First-principles data

## NiCoZr2Sb2 (space group P-4m2), keeping the Zr2CoNiBi2 lattice
r2SCAN results
elastic constant C33: 207.7 GPa
elastic constant C44: 55.60 GPa
Poisson's ratio (Hill average): 0.249
longitudinal speed of sound in a polycrystal: 5.019 km/s
transverse speed of sound in a polycrystal: 2.899 km/s
elastic Debye temperature: 353.2 K

## Al2Ag3Ta (space group P63/mmc)
PBEsol results
elastic constant C33: 197.2 GPa
elastic constant C44: 27.93 GPa
Poisson's ratio (Hill average): 0.354
longitudinal speed of sound in a polycrystal: 4.431 km/s
transverse speed of sound in a polycrystal: 2.107 km/s
elastic Debye temperature: 277.5 K

## AgZrHf (space group P4/nmm)
PBEsol results
elastic constant C33: 148.6 GPa
elastic constant C44: 70.24 GPa
Poisson's ratio (Hill average): 0.330
longitudinal speed of sound in a polycrystal: 4.155 km/s
transverse speed of sound in a polycrystal: 2.093 km/s
elastic Debye temperature: 256.6 K

## CuPt5 (space group P-62m)
r2SCAN results
elastic constant C33: 338.2 GPa
elastic constant C44: 37.62 GPa
Poisson's ratio (Hill average): 0.391
longitudinal speed of sound in a polycrystal: 4.094 km/s
transverse speed of sound in a polycrystal: 1.733 km/s
elastic Debye temperature: 237.3 K

## CaRuCuSi2 (space group I-4m2)
PBEsol results
elastic constant C33: 190.8 GPa
elastic constant C44: 75.74 GPa
Poisson's ratio (Hill average): 0.279
longitudinal speed of sound in a polycrystal: 6.095 km/s
transverse speed of sound in a polycrystal: 3.375 km/s
elastic Debye temperature: 444.2 K

## Zr2PtIr3Si4 (space group P-4m2), on the lattice of Zr2PtNi3Si4
PBEsol results
elastic constant C33: 485.7 GPa
elastic constant C44: 85.64 GPa
Poisson's ratio (Hill average): 0.390
longitudinal speed of sound in a polycrystal: 6.043 km/s
transverse speed of sound in a polycrystal: 2.563 km/s
elastic Debye temperature: 358.3 K

## Ga3Ra2BaSi3H3 (space group R3)
r2SCAN results
elastic constant C33: 75.93 GPa
elastic constant C44: 41.65 GPa
Poisson's ratio (Hill average): 0.189
longitudinal speed of sound in a polycrystal: 4.280 km/s
transverse speed of sound in a polycrystal: 2.650 km/s
elastic Debye temperature: 312.1 K

## Cu2Mg2Ba3As4 (space group P-3m1), keeping the Ba3Mg2Cu2Sb4 lattice
r2SCAN results
elastic constant C33: 59.76 GPa
elastic constant C44: 20.56 GPa
Poisson's ratio (Hill average): 0.350

## NbTaTe (space group P4mm)
rVV10 results
elastic constant C33: 63.67 GPa
elastic constant C44: 9.69 GPa
Poisson's ratio (Hill average): 0.330

## CoMoAs2 (space group P63/mmc)
PBEsol results
elastic constant C33: 352.9 GPa
elastic constant C44: 150.5 GPa
Poisson's ratio (Hill average): 0.276
longitudinal speed of sound in a polycrystal: 6.168 km/s
transverse speed of sound in a polycrystal: 3.433 km/s
elastic Debye temperature: 466.5 K

## Al4Ga2Sb3As3 (space group P3m1)
GAM results
elastic constant C33: 114.3 GPa
elastic constant C44: 27.42 GPa
Poisson's ratio (Hill average): 0.222
Vickers hardness (empirical estimate): 5.070 GPa
longitudinal speed of sound in a polycrystal: 4.728 km/s
transverse speed of sound in a polycrystal: 2.826 km/s

## SrTa2O6 (strontium metatantalate) (space group P4/mmm)
HSE06 results
elastic constant C33: 444.9 GPa
elastic constant C44: 62.74 GPa
Poisson's ratio (Hill average): 0.297
longitudinal speed of sound in a polycrystal: 7.002 km/s
transverse speed of sound in a polycrystal: 3.762 km/s
elastic Debye temperature: 523.3 K

## Pt5ScAs (space group P4/mmm)
PBEsol results
elastic constant C33: 297.2 GPa
elastic constant C44: 82.88 GPa
Poisson's ratio (Hill average): 0.332
longitudinal speed of sound in a polycrystal: 4.458 km/s
transverse speed of sound in a polycrystal: 2.234 km/s
elastic Debye temperature: 296.4 K

## Ga5PtRu4 (space group P4/mmm)
r2SCAN results
elastic constant C33: 330.6 GPa
elastic constant C44: 90.68 GPa
Poisson's ratio (Hill average): 0.331
longitudinal speed of sound in a polycrystal: 5.355 km/s
transverse speed of sound in a polycrystal: 2.690 km/s
elastic Debye temperature: 375.4 K

## P2-type sodium cobalt oxide
LDA+U results
elastic constant C33: 270.6 GPa
elastic constant C44: 69.39 GPa
Poisson's ratio (Hill average): 0.259
longitudinal speed of sound in a polycrystal: 7.561 km/s
transverse speed of sound in a polycrystal: 4.310 km/s
elastic Debye temperature: 685.1 K

## ZrPd5In (space group P4/mmm)
r2SCAN results
elastic constant C33: 180.3 GPa
elastic constant C44: 75.41 GPa
Poisson's ratio (Hill average): 0.328
longitudinal speed of sound in a polycrystal: 4.671 km/s
transverse speed of sound in a polycrystal: 2.361 km/s
elastic Debye temperature: 304.3 K